tetragonal V<sub>5</sub>B<sub>2</sub>As (No. 140)
functional: r2SCAN
density: 6.51 g/cc
signed distance to the hull of all other phases (positive above): -55 meV per atom
cohesion energy: 5.60 eV/atom
electronic density of states at the Fermi level N(E<sub>F</sub>): 0.33 per eV per atom